Task: estimate the GGA-PBE result for VPtSSe3 (Pm) (remark: doubtful: it includes the strain energy of another functional's geometry).
Answer: formation energy from the elements -0.5 eV atom⁻¹

Q: What does GGA-PBE give for Ho2Fe12P7 (holmium iron phosphide) (P-6)?
A: The length of lattice vector a is 8.942 angstrom and the cell length c is 3.636 angstrom.

Task: estimate the SevenNet-0 (machine-learned potential) result for Be2Zn2S3Se (P3m1) (remark: without LO-TO splitting).
Answer: maximum zone-center phonon frequency (no LO-TO splitting) 589 1/cm

Task: estimate the GGA-PBE result for SnWO5 (tin tungsten oxide) (Pm) (uniaxial strain ε = +2.4% along [100]).
Answer: E_strain 2.668 meV/atom and σ (uniaxial, tension positive) 2.345 GPa

Q: What does MACE-MPA-0 (machine-learned potential) give for HfTi2MoN4 (P4/mmm)?
A: The elastic stiffness c44 is 60.63 GPa.

Q: What does PET-OMat-S (machine-learned potential) give for TaRe (Cmmm) (+1% uniaxial strain along [010])?
A: The lowest optical phonon frequency at Γ (imaginary shown as negative) is 134.9 1/cm.

Task: estimate the PET-OMat-S (machine-learned potential) result for TiTa5Ru6 intermetallic (P2/m) (at 12 GPa).
Answer: cell volume per atom 15 Å3/atom

Q: What does WC give for LiAg (Pm-3m) (on the lattice of ScAg)?
A: The density of states within about 0.2 eV of the Fermi energy is 0.297 states/eV per atom and the mean Fermi velocity ⟨vF⟩ is 10.09 10⁵ m/s.